First-principles data

a learned potential, on a structure that it relaxed and DFT didn't gives orthorhombic Rh₂HfSi (rhodium hafnium silicide) in Cmcm (partner: MgO(001)) a work of adhesion Wad with MgO(001) from a machine-learning potential (structure relaxed with that potential, not DFT) of 1.09 J/m², a wetting ratio with MgO(001) from a machine-learned potential (structure relaxed with that potential, not with DFT) of 0.21 and an interfacial energy with MgO(001) from a machine-learning potential (structure relaxed with the potential, not DFT) of 2.63 J/m².
r²SCAN+rVV10 predicts that MgSiN₂(010) on CaTe(100) has an ideal work of separation of 0.609 J/m², a shortest distance across the interface of 2.44 Å and an interface dipole of -0.127 eV.
r²SCAN with HSE06 band edges predicts that GdSi deposited on CdTe(001) (remark: this method failed a lab check: a barrier's change between two contacts on one III–V crystal; this method failed a lab check: a barrier's change between two nitrides or other such compounds on Si or Ge; 4f levels left out) has a φBn of 0.368 eV and a φBp of 0.875 eV.
r²SCAN+rVV10 with HSE06 band edges gives Ge(110) with an YNi₂(110) overlayer (remark: this method failed a lab check: a barrier's change between two metals on one substrate) a φBn of 0.768 eV and a φBp of -0.0967 eV.